First-principles data

K3Na2Se4I (R-3m) | derived from HSE06 under pressure (with r2SCAN+rVV10's cells and pressures) | size of the slope of the HSE06 band gap with the logarithm of the volume 0.33 eV
Rb2LiGaBr6 (Fm-3m) | derived from HSE06 under pressure (with r2SCAN+rVV10's cells and pressures) | size of the slope of the HSE06 band gap with the logarithm of the volume 0.43 eV